First-principles data

With PET-OMat-S (machine-learned potential), we obtain for LaMoN3 (Ama2, orthorhombic) a lowest Γ-point phonon frequency excluding acoustic modes (imaginary reported as negative) of 27.99 cm⁻¹.

Calculations on Na3AgBr3I (Cm, monoclinic) with r²SCAN yield a cell volume per atom of 35.6 Å3/atom.

With HSE06, we obtain for ScTiCu (P4/nmm, tetragonal) a density of states N(E) averaged over approximately E_F ± 0.2 eV of 0.878 states/eV per atom.

Calculations on Mg3Zn3S4Se2 (P3m1, trigonal) with PET-MAD-S 1.6 (machine-learned potential) yield a formation energy from the elements of -1.29 eV/atom.